{"formula": "In-Ga-Zn oxide (amorphous, 2:1:1 metal atomic ratio)", "case": "Ga atom (with a share of the trapped electrons; neighbours O at 1.87, 1.90 and 1.98 Å; nearest metal In at 2.75 Å; 1.54 Å from the defect) at an O vacancy (charge 0; the missing O was bonded to 1 In, 1 Ga and 1 Zn; nearest metals Ga at 1.5 Å, In at 1.7 Å, Zn at 2.0 Å, Ga at 3.1 Å and Zn at 3.5 Å)", "xc": "DFT (r2SCAN)", "remark": "such values missed their lab check; a learned potential made the glass", "quadrupole coupling C_Q of ⁷¹Ga [MHz]": 19.6, "field-gradient asymmetry η": 0.52}
{"formula": "ScF3(100) at its fivefold site", "case": "reaction Sc* + 3 F* + 3 Sn(acac)2(g) → Sc vacancy + Sc(acac)3(g) + 3 SnF(acac)(g) at a top Sc atom (originally bonded to 5 F), 1.62 nm² cell", "xc": "r2SCAN+rVV10", "remark": "this method missed its lab check on which materials etch; the vacancy's form may be peculiar to r2SCAN+rVV10", "overall reaction energy per atom removed [eV]": 3.45}
{"formula": "3R-MoS2", "sg": "R3m, #160", "case": "Ta in an interstitial position", "xc": "r2SCAN+rVV10 with HSE06 band edges", "remark": "a lower state may be missing; a further charge may be stable", "highest stable charge [e]": 3, "lowest stable charge [e]": 0.00}
{"formula": "gaseous ZnMe2(NCMe)", "case": "NCMe: acetonitrile", "xc": "PBE0-D3(BJ)", "Zn-C distance (centre to ligand) [Å]": 1.934, "Zn-N distance (centre to ligand) [Å]": 2.612, "intrinsic atomic orbital charge on the central Zn [e]": 1.21, "Bader charge on the central Zn [e]": 0.86}
{"formula": "In-Ga-Zn oxide (amorphous, 2:1:2 metal atomic ratio)", "case": "Zn atom (with a share of the trapped electrons; neighbours O at 2.01 and 2.02 Å; nearest metal In at 2.87 Å; 1.52 Å from the defect) at an O vacancy (charge 0; the missing O was bonded to 2 In, 1 Ga and 1 Zn; nearest metals Zn at 1.5 Å, In at 1.9 Å, Ga at 2.5 Å, In at 2.6 Å and Zn at 3.1 Å)", "xc": "DFT (r2SCAN)", "remark": "not checked against measurements; a learned potential made the glass; with the core hole its sign may differ", "initial-state Zn 1s binding-energy shift (relative to its element's mean in the defect-free film) [eV]": 1.12, "initial-state Zn 1s binding-energy shift (relative to the same atom without the defect) [eV]": 0.71}
{"formula": "Mo(CH2CHCH2) on Mo(110)", "xc": "r2SCAN+rVV10//rev-vdW-DF2", "remark": "the same calculation in rev-vdW-DF2 missed its lab check", "formation energy (against Mo(s), CH4(g) and H2(g)) [eV]": 2.54}
{"formula": "delta-TiN", "case": "Nb substituting for Ti complexed with a vacancy on the Ti sublattice, in the lowest form on its migration path", "xc": "RPBE", "remark": "not checked against measurements", "relaxation volume [Å³]": -0.7}
{"formula": "ligand-exchange pathway from Al(CH3)2Cl + AlH(CH3)2 to AlH(CH3)Cl + Al(CH3)3 in the gas phase", "xc": "collision-limit rate theory on ωB97M-V//ωB97X-D3(BJ)", "remark": "not checked against measurements; no saddle was found, and the real rate may be far lower; the pair may be trapped as a complex", "log10 of an upper bound on the reaction probability per collision (100 °C, high-pressure limit)": -1.0, "log10 of an upper bound on the reaction probability per collision (200 °C, high-pressure limit)": -0.9, "log10 of an upper bound on the reaction probability per collision (300 °C, high-pressure limit)": -0.8, "log10 of an upper bound on the reaction probability per collision (400 °C, high-pressure limit)": -0.7}
{"formula": "AlRu", "sg": "Pm-3m, #221", "case": "in tension along [211], other stresses relaxed", "xc": "RPBE", "true tensile stress (at 1% tensile strain) [GPa]": 2.60, "true tensile stress (at 2.5% tensile strain) [GPa]": 6.16, "true tensile stress (at 5% tensile strain) [GPa]": 11.3, "true tensile stress (at 7.5% tensile strain) [GPa]": 15.3, "true tensile stress (at 10% tensile strain) [GPa]": 18.5, "true tensile stress (at 12.5% tensile strain) [GPa]": 20.9}
{"formula": "clean CoSi2(111) with the surface stacking sequence Si/Co/Si", "case": "surface Si atom (bonded to 3 Co and Si, and to Mo of the adsorbate; level with the adsorbate-free surface's top heavy atom; one of 2 alike) beside reacted Mo(CO)6 (split into C5MoO5 (on Co and Si) and CO (on Co)), coverage 0.91 per nm²", "xc": "PBEsol ΔSCF on r2SCAN+rVV10 geometries", "remark": "its lab check passed, but had no case like this; other products may be lower", "core-level Si 2p3/2 binding energy (from the Fermi level, calibrated to one measured line) [eV]": 99.12, "core-level Si 2p3/2 binding-energy shift (relative to the substrate's own line) [eV]": -0.46}
{"formula": "low-density amorphous InGaZnO4 (5.53 g/cm³)", "case": "O atom (bonded to 1 In and 3 Zn; 3.38 Å from the defect) at an O vacancy holding one H (charge +1; as H on metal; the missing O was bonded to 2 In and 1 Zn; nearest metals In at 2.1 Å, In at 2.1 Å, Zn at 2.7 Å, Zn at 3.6 Å and Zn at 3.6 Å)", "xc": "LAK on r2SCAN geometries", "remark": "such values missed their lab check; a learned potential made the glass; the sign means little, as η is near 1", "quadrupole coupling C_Q of ¹⁷O [MHz]": 2.55}
{"formula": "SiC", "sg": "F-43m", "case": "intrinsic stacking fault on (111), under 2% tensile biaxial strain in the plane", "xc": "DFT (r2SCAN)", "remark": "not checked against measurements", "fault energy [mJ/m²]": 40.4}
{"formula": "hydrogen-covered 2×1 silicon (001) surface", "case": "band of the wag of GeH2 bonded to two Si (mixed with the twist of GeH2 bonded to two Si; one mode per cell) at the reacting site before the step H* + H* → H2(g) (with both atoms from the first of two neighbouring top atoms that aren't dimerised (SiH-H and GeH-H); each site atom also has an outer H), 2.4 nm² cell", "xc": "rev-vdW-DF2", "remark": "not checked against measurements", "infrared intensity (per cell, field normal to the surface) [km/mol]": 0.0}
{"formula": "the gas-phase dissociation SnCl2(OiPr) → SnCl(OiPr) + Cl", "xc": "r2SCAN-D4//ωB97X-D3(BJ)", "remark": "not checked against measurements", "bond dissociation energy at 0 K [eV]": 2.02}
{"formula": "bare Cu(111) surface", "case": "HfCl4 adsorbed on a full inhibitor layer of 2,2,6,6-tetramethyl-3,5-heptanedione (enol) (bound by Hthd → C11H19O2* + ½ H2; 1.3 per nm²), less one molecule per cell,, 1.48 nm² cell, gas at 10 Pa", "xc": "transition-state theory on optB88-vdW//r2SCAN+rVV10", "remark": "not checked against measurements; with estimated vibrations", "log10 of the equilibrium fractional coverage by the intact molecule, ignoring reactions (250 °C)": -2.0}
{"formula": "Al vacancy on Al-terminated D019 Al3Y(10-11)", "case": "ideal cut, lowest-energy termination", "xc": "RPBE", "remark": "not checked against measurements; uses lower magnetic states in which it wasn't relaxed; this ideal face wouldn't be stable in equilibrium", "effective formation energy (against the bulk, stoichiometric crystal at 300 °C) [eV]": 0.21}
{"formula": "Er-doped polar orthorhombic Hf0.5Zr0.5O2 (Pca2₁) with Er on 6.25% of cation sites and charge-compensating vacancies on 1.56% of O sites", "case": "(111) film at 0% biaxial strain, one quasi-random Hf15Zr15Er2O63 cell", "xc": "r2SCAN+rVV10", "effective coordination number of Er": 6.4, "mean bond length of Er [Å]": 2.248, "effective coordination number of Hf": 6.7, "mean bond length of Hf [Å]": 2.131, "effective coordination number of Zr": 6.6, "mean bond length of Zr [Å]": 2.142}
{"formula": "hydrogenated a-SiCN containing 39 atom % H (Si36N22C28H54 supercell)", "case": "reaction Si-C + HF → Si-F + H-C of one molecule with one Si-C bond, at one 1.89 Å bond picked as typical, with the attacked Si bonded to 3 N and 1 C, and the leaving C to 2 H and 2 Si at angles of 107°, 110° and 115° to the bond", "xc": "PBE0-D3(BJ) on r2SCAN+rVV10 geometries", "remark": "the same calculation in r2SCAN+rVV10 missed its lab check on reaction energies; the glass is a bond-switching model", "reaction energy (from the free gas and the empty glass, negative if favourable) [eV]": -0.41}
{"formula": "(C, O)-codoped wurtzite Al0.75Sc0.25N (4.17% and 4.17% of anion sites, respectively)", "case": "stress-free, one quasi-random Al36Sc12C2N44O2 cell", "xc": "DFT (PBEsol)", "remark": "not checked against measurements", "lattice constant a [Å]": 3.244, "lattice constant c [Å]": 4.937}
{"formula": "HfSiO4 (amorphous)", "case": "one H2 molecule", "xc": "transition-state theory on r2SCAN on r2SCAN+rVV10 geometries", "remark": "not checked against measurements; a learned potential made the glass; uncertain by an order of magnitude or more; a real film may be far more permeable; in some cells the top is approximate, as no saddle converged", "log10 of the permeability in mol/(m s Pa) (dilute gas, 25 °C, median over 5 cells)": -26.4, "log10 of the permeability in mol/(m s Pa) (dilute gas, 200 °C, median over 5 cells)": -21.6, "log10 of the permeability in mol/(m s Pa) (dilute gas, 400 °C, median over 5 cells)": -19.1, "log10 of the permeability in mol/(m s Pa) (dilute gas, 900 °C, median over 5 cells)": -16.6}
{"formula": "Ga3Nb5", "sg": "I4/mcm, #140", "case": "r2SCAN structure", "xc": "LAK", "product ρλ of resistivity and mean free path (constant mean free path, along a) [×10⁻¹⁶ Ω m²]": 31.8, "product ρλ of resistivity and mean free path (constant mean free path, along c) [×10⁻¹⁶ Ω m²]": 13.8, "product ρλ of resistivity and mean free path (constant mean free path, from the conductivity's mean over directions) [×10⁻¹⁶ Ω m²]": 22.1}
{"formula": "amorphous Y2Si2O7", "case": "reaction Si-O + H2O → Si-OH + H-O of one molecule with one Si-O bond, at one 1.7 Å bond picked for a low product, with the attacked Si bonded to 4 O, and the leaving O to 2 Si and 1 Y at angles of 128° and 139° to the bond", "xc": "rev-vdW-DF2 on r2SCAN+rVV10 geometries", "remark": "the same calculation in r2SCAN+rVV10 missed its lab check on reaction energies; a learned potential made the glass; other bonds change too; the search is unsure in glasses with a metal", "reaction energy (from the free gas and the empty glass, negative if favourable) [eV]": -0.84}
{"formula": "the reaction HCHO* → CH2* + O* on Ni/Si-terminated NiSi(111)", "xc": "RPBE//rev-vdW-DF2", "remark": "not checked against measurements", "reaction energy (each species adsorbed separately) [eV]": -0.94}
{"formula": "the reaction HfNF* → HfF* + N* on Hf/N-terminated HfN(100)", "xc": "optB88-vdW//rev-vdW-DF2", "remark": "the same calculation in rev-vdW-DF2 missed its lab check; the saddle has no imaginary mode on a rigid slab; the program warned about an electronic state", "activation barrier from the adsorbed reactant [eV]": 3.15}